Calculated properties

| Formula | Space group | Method | Result |
|---|---|---|---|
| AuIn5 | C2/m | r²SCAN | average Bader charge of Au -0.88 e; average Bader charge of In 0.18 e |
| InB4O7 | Pmn21 | r²SCAN | average Bader charge of In 1.48 e; average Bader charge of B 2.44 e; average Bader charge of O -1.61 e |
| Mg5TiAu6 | Immm | r²SCAN | average Bader charge of Mg 1.62 e; average Bader charge of Ti 1.55 e; average Bader charge of Au -1.61 e |
| Ta-Nb-W compound TaNb2W | P4/mmm | r²SCAN | average Bader charge of Ta -0.06 e; average Bader charge of Nb 0.40 e; average Bader charge of W -0.75 e |
| lanthanum platinum germanide LaPtGe3 | I4mm | r²SCAN | average Bader charge of La 1.62 e; average Bader charge of Pt -1.23 e; average Bader charge of Ge -0.13 e |
| rubidium lead cobalt fluoride Rb2PbCoF6 | C2/m | r2SCAN+U | average Bader charge of Rb 0.91 e; average Bader charge of Pb 1.58 e; average Bader charge of Co 1.54 e; average Bader charge of F -0.82 e |
| C3H3N5O4 | P21/c | r2SCAN+rVV10 | average Bader charge of C 1.06 e; average Bader charge of H 0.18 e; average Bader charge of O -0.47 e; average Bader charge of N -0.37 e |
| LaGdCu2O2Se2 | P4mm | r²SCAN | average Bader charge of La 2.02 e; average Bader charge of Gd 2.07 e; average Bader charge of Cu 0.35 e; average Bader charge of O -1.35 e; average Bader charge of Se -1.05 e |
| Cs3K2UO6 | C2/m | r²SCAN | average Bader charge of Cs 0.82 e; average Bader charge of K 0.84 e; average Bader charge of U 2.91 e; average Bader charge of O -1.18 e |
| thallium calcium uranium selenide Tl2Ca2USe6 | C2/m | r2SCAN+rVV10 | average Bader charge of Tl 0.59 e; average Bader charge of Ca 1.49 e; average Bader charge of U 1.98 e; average Bader charge of Se -1.02 e |
| praseodymium rhodium phosphide PrRh2P2 | P4/nmm | r²SCAN | average Bader charge of Pr 1.63 e; average Bader charge of Rh -0.38 e; average Bader charge of P -0.43 e |
| Ti8IrSi2 | C2/m | r²SCAN | average Bader charge of Ti 0.92 e; average Bader charge of Ir -2.90 e; average Bader charge of Si -2.24 e |